Computed values

We ran HSE06 hybrid DFT on the P-H pair (P_Te–H_i) in cubic ZnTe (most stable geometry for each charge state) (remark: the pair may not be bound; not checked against measurements) and found that its transition level above valence band (0/-2) is 1.96 eV, its pressure coefficient of the transition level's height above the valence band (0/-2) is -30 meV/GPa and its pressure coefficient of the transition level's depth below the conduction band (0/-2) is 139 meV/GPa.
We ran HSE06 hybrid DFT on Ca on Al's site next to a vacancy of Al in wurtzite AlN [P63mc] (net spin 1 μB at charge -1 and 2 μB at charge -2, in a metastable form at charge -1) (remark: may be a broken-symmetry spin state; the pair isn't bound at some charges) and found that its transition level above valence band (-1/-2) is 2.10 eV and its transition level below conduction band (-1/-2) is 3.49 eV.
We ran r2SCAN meta-GGA on the Al-F pair (Al_Si–F_C) in 4H-SiC (most stable geometry for each charge state) (remark: not checked against measurements) and found that its transition level above valence band (+2/0) is 1.06 eV, its pressure coefficient of the transition level's height above the valence band (+2/0) is 2 meV/GPa and its pressure coefficient of the transition level's depth below the conduction band (+2/0) is 0 meV/GPa.
We ran DD-RSH-CAM on a W interstitial in bixbyite La2O3 (remark: a lower state may be missing; spin-orbit coupling matters here, and is left out; less sure for a partly filled d or f shell; r2SCAN misplaces the host's 4f levels; an unsure finite-size correction; the host's gap may be too wide; this method missed its lab check) and found that its transition level above valence band (+6/+5) is 2.90 eV and its transition level below conduction band (+6/+5) is 3.32 eV.
We ran HSE06 hybrid DFT on a K atom occupying an In lattice site in tetragonal ordered In0.5Al0.5P [P-4m2, #115] and found that its transition level above valence band (+1/0) is 0.43 eV, its transition level below conduction band (+1/0) is 1.84 eV, its transition level above valence band (0/-1) is 0.81 eV, its transition level below conduction band (0/-1) is 1.46 eV, its transition level above valence band (-1/-2) is 1.18 eV and its transition level below conduction band (-1/-2) is 1.09 eV.
We ran DD-r2SCAN on a Ni interstitial in sapphire (Al2O3) (spin magnetic moments of 0 and 1 μB in charge states 0 and -1, respectively) (remark: one charge is never the lowest (negative U)) and found that its transition level above valence band (0/-1) is 9.26 eV and its transition level below conduction band (0/-1) is 0.88 eV.
When a substitutional Ag dopant in diamond (C) (spin magnetic moments of 1 and 2 μB in charge states +2 and +1, respectively) is calculated with HSE06 hybrid DFT (remark: the spin is unsure), the transition level above valence band (+2/+1) is 0.39 eV and the transition level below conduction band (+2/+1) is 4.90 eV.
We ran HSE06 hybrid DFT on a vanadium atom occupying a Si lattice site in zircon-type HfSiO4 (remark: less sure for a partly filled d or f shell; the host's gap may be too narrow; this method missed its lab check) and found that its transition level above valence band (+1/0) is 3.22 eV, its transition level below conduction band (+1/0) is 4.02 eV, its transition level above valence band (0/-1) is 4.25 eV, its transition level below conduction band (0/-1) is 2.99 eV, its transition level above valence band (-1/-2) is 6.58 eV and its transition level below conduction band (-1/-2) is 0.66 eV.
We ran DD-RSH-CAM + a hydrogenic model with r2SCAN's band mass on interstitial Cu in Zn2SnO4 [P4122] (remark: a lower state may be missing; less sure for a partly filled d or f shell; the host's gap may be too wide; this method missed its lab check) and found that its transition level above valence band (+1/0) is 4.75 eV and its transition level below conduction band (+1/0) is 0.03 eV.
We ran r2SCAN meta-GGA on Mg on Ge's site in α-quartz GeO2 [P3121] (in its lowest form at each charge) (remark: not checked against measurements) and found that its transition level above valence band (-1/-2) is 2.11 eV, its pressure coefficient of the transition level's height above the valence band (-1/-2) is -9 meV/GPa and its pressure coefficient of the transition level's depth below the conduction band (-1/-2) is 50 meV/GPa.
When a Cu atom occupying a Zn lattice site in tetragonal ordered Mg0.5Zn0.5Se [P-4m2, #115] (alloy with an ordered atomic arrangement) is calculated with r2SCAN+rVV10 with HSE06 band edges (remark: less sure for a partly filled d or f shell; the host's gap may be too narrow; this method missed its lab check), the transition level above valence band (+1/0) is 0.38 eV, the transition level below conduction band (+1/0) is 2.57 eV, the transition level above valence band (0/-1) is 1.14 eV and the transition level below conduction band (0/-1) is 1.81 eV.
When a Pt interstitial in monoclinic ordered Ga0.125Al0.875N [Cm, #8] (alloy with an ordered atomic arrangement) is calculated with DD-RSH-CAM (remark: a lower state may be missing; not converged with the cell's size; spin-orbit coupling matters here, and is left out; less sure for a partly filled d or f shell; this method missed its lab check), the transition level above valence band (+1/0) is 2.26 eV and the transition level below conduction band (+1/0) is 3.73 eV.
When Ni_i in amorphous La2O3 (ensemble mean over amorphous models, lowest-energy site in each) is calculated with PBEsol on r2SCAN geometries (remark: not checked against measurements; a learned potential made the glass; charge or spin leaves the guest in some cells), the transition level above valence band (+1/0) is 2.01 eV.
We ran DD-RSH-CAM on a C interstitial in rhombohedral Bi3SbTe6 [R-3m, #166] (alloy with an ordered atomic arrangement) (remark: a lower state may be missing; spin-orbit coupling matters here, and is left out; a charge may not be stable; this method missed its lab check) and found that its transition level above valence band (+4/+1) is 0.07 eV and its transition level below conduction band (+4/+1) is 0.49 eV.
When Ta on Sc's site in cubic Sc2O3 [Ia-3] (on the 24d site with 6 O neighbours at a mean 2.12 Å) is calculated with HSE06 hybrid DFT (remark: spin-orbit coupling matters here, and is left out; less sure for a partly filled d or f shell; a charge may not be stable; the host's gap may be too narrow), the transition level above valence band (+2/+1) is 4.66 eV, the transition level below conduction band (+2/+1) is 1.06 eV, the transition level above valence band (+1/0) is 4.82 eV, the transition level below conduction band (+1/0) is 0.90 eV, the transition level above valence band (-1/-2) is 5.60 eV and the transition level below conduction band (-1/-2) is 0.12 eV.
We ran r2SCAN with HSE06 band edges on a Ti atom occupying a Mg lattice site in MgAl2O4 spinel (remark: less sure for a partly filled d or f shell; the host's gap may be too narrow; this method missed its lab check) and found that its transition level above valence band (+2/+1) is 3.92 eV, its transition level below conduction band (+2/+1) is 3.27 eV, its transition level above valence band (+1/0) is 5.41 eV and its transition level below conduction band (+1/0) is 1.77 eV.
We ran DD-RSH-CAM on a W atom occupying a Sb lattice site in antimonselite (Sb2Se3) (Wyckoff position 4c, coordinated by 5 Se at an average distance of 2.84 Å) (remark: spin-orbit coupling matters here, and is left out; less sure for a partly filled d or f shell; a charge may not be stable) and found that its transition level above valence band (-1/-2) is 1.20 eV and its transition level below conduction band (-1/-2) is 0.17 eV.
We ran HSE06 hybrid DFT on a Bi atom occupying a Si lattice site in sinoite (Si2N2O) (spin magnetic moments of 0 and 1 μB in charge states -1 and -2, respectively) (remark: it has rearranged away from the named sites; one charge is never the lowest (negative U)) and found that its transition level above valence band (-1/-2) is 6.05 eV and its transition level below conduction band (-1/-2) is 0.55 eV.
We ran r2SCAN meta-GGA on C on O's site in HfZrO4 [Pc] (on the O site with 2 Hf + 2 Zr neighbours at a mean 2.19 Å, and after taking an electron on the O site with 2 Hf + 2 Zr neighbours at a mean 2.19 Å, net spin 0 μB at charge +4 and 1 μB at charge +3, in a metastable form at charge +3) (remark: it has rearranged away from the named sites; this method missed its lab check) and found that its transition level above valence band (+4/+3) is 3.47 eV and its transition level below conduction band (+4/+3) is 1.00 eV.
We ran DD-r2SCAN on the B-Mg pair (B_Si–Mg_Si) in beta-Si3N4 (most stable geometry for each charge state) (remark: its two charges lie on unlike sites or axes; not checked against measurements) and found that its transition level above valence band (0/-2) is 1.50 eV, its pressure coefficient of the transition level's height above the valence band (0/-2) is -5 meV/GPa and its pressure coefficient of the transition level's depth below the conduction band (0/-2) is 19 meV/GPa.
When Nb substituting for Mo next to P substituting for S in free-standing single-layer 2H-MoS2 is calculated with r2SCAN+rVV10 (remark: depends on the cell's size; the carrier is lower when delocalised; such values missed their lab check), the transition level above valence band (+1/0) is -0.34 eV, the transition level below conduction band (+1/0) is 2.11 eV and the transition level relative to the vacuum level (+1/0) is -6.50 eV.
When a Fe interstitial in zinc-blende ZnS [F-43m, #216] is calculated with DD-RSH-CAM (remark: a lower state may be missing; less sure for a partly filled d or f shell; a charge may not be stable; this method missed its lab check), the transition level above valence band (+3/+2) is 0.06 eV and the transition level below conduction band (+3/+2) is 4.04 eV.
We ran r2SCAN meta-GGA on the C-Ta pair (C_O–Ta_Hf) in monoclinic HfO2 (most stable geometry for each charge state) (remark: its two charges lie on unlike sites or axes; not checked against measurements) and found that its transition level above valence band (+2/-1) is 1.87 eV, its pressure coefficient of the transition level's height above the valence band (+2/-1) is 6 meV/GPa and its pressure coefficient of the transition level's depth below the conduction band (+2/-1) is -1 meV/GPa.
When a Pd atom occupying a B lattice site in monoclinic Al7BN8 [Cm, #8] (alloy with an ordered atomic arrangement) is calculated with DD-RSH-CAM (remark: less sure for a partly filled d or f shell), the transition level above valence band (+1/0) is 1.22 eV, the transition level below conduction band (+1/0) is 4.67 eV, the transition level above valence band (0/-1) is 2.26 eV, the transition level below conduction band (0/-1) is 3.63 eV, the transition level above valence band (-1/-2) is 3.35 eV and the transition level below conduction band (-1/-2) is 2.55 eV.
When Er on Hf's site in 1T-HfS2 [P-3m1] is calculated with HSE06 + a hydrogenic model with r2SCAN's band mass (remark: not checked against measurements; 4f levels left out), the transition level above valence band (0/-1) is 0.03 eV and the transition level below conduction band (0/-1) is 1.83 eV.
We ran rev-vdW-DF2 on substitutional Y–Te vacancy complex, with Y at the Mo site, in freestanding monolayer 2H-MoTe2 (remark: its spin or shape changed in this method; such values missed their lab check) and found that its transition level above valence band (+1/0) is -0.11 eV, its transition level below conduction band (+1/0) is 1.21 eV, its transition level relative to the vacuum level (+1/0) is -5.19 eV, its transition level above valence band (0/-1) is 0.47 eV, its transition level below conduction band (0/-1) is 0.64 eV and its transition level relative to the vacuum level (0/-1) is -4.61 eV.
When a Re atom occupying a Sn lattice site in rutile SnO2 [P42/mnm, #136] (spin magnetic moments of 0 and 1 μB in charge states +3 and +2, respectively) is calculated with r2SCAN meta-GGA (remark: one charge would lose its carrier to a band; this method missed its lab check), the transition level above valence band (+3/+2) is -0.19 eV and the transition level below conduction band (+3/+2) is 1.96 eV.
We ran r2SCAN meta-GGA on N on Ge's site next to interstitial O in diamond-cubic Ge [Fd-3m] (net spin 1 μB at charge 0 and 0 μB at charge -1) (remark: this method missed its lab check) and found that its transition level above valence band (0/-1) is 0.19 eV and its transition level below conduction band (0/-1) is 0.26 eV.
We ran PBEsol on r2SCAN geometries on one excess W atom in organosilicate low-k dielectric (SiCOH) with 1/4 of bridges as CH2 (ensemble mean over amorphous models, lowest-energy site in each) (remark: not checked against measurements; the glass is a bond-switching model) and found that its transition level above valence band (+2/+1) is 0.51 eV and its transition level above valence band (+1/0) is 1.78 eV.
We ran DD-RSH-CAM on a B atom occupying a N lattice site in anosovite-type Ta3N5 (Wyckoff position 4c, coordinated by 4 Ta at an average distance of 2.14 Å) and found that its transition level above valence band (+4/+2) is 2.00 eV and its transition level below conduction band (+4/+2) is 0.31 eV.
When Ge on Si's site next to Zn on Si's site in diamond cubic Si [Fd-3m] (net spin 2 μB at charge 0 and 1 μB at charge -1) is calculated with r2SCAN meta-GGA (remark: the spin is unsure; depends on the cell's size; this method missed its lab check), the transition level above valence band (0/-1) is 0.21 eV and the transition level below conduction band (0/-1) is 0.57 eV.
When an interstitial La atom in amorphous hydrogenated silicon carbonitride, a-SiCN:H, containing 21 at.% H (ensemble mean over amorphous models, lowest-energy site in each) is calculated with PBEsol on r2SCAN geometries (remark: not checked against measurements; the glass is a bond-switching model; the guest binds to a flaw of the glass in some cells; inside a band), the transition level above valence band (+3/+1) is -0.20 eV.